First-principles data

low-density amorphous InGaZnO₄ (5.24 g/cm³), O atom (bonded to 2 In and 1 Ga; 1.64 Å from the defect) at interstitial H (charge -1; as a hydroxyl; nearest metals Ga at 2.5 Å, In at 2.6 Å, In at 2.9 Å, Ga at 2.9 Å and In at 3.0 Å); DFT-r2SCAN (remark: not checked against measurements; a learned potential made the glass; metals trap two of the electrons, and in HSE06 such forms are almost never as stable as charge +1; includes a lasting rearrangement of the glass; without the cell's charged background, about 0.2 eV higher per unit of positive charge; with the core hole its sign may differ); O 1s binding energy shift without final-state effects, relative to the O average in the defect-free film: -0.07 eV; O 1s binding energy shift in the initial-state approximation, relative to the same atom without the defect: 0.44 eV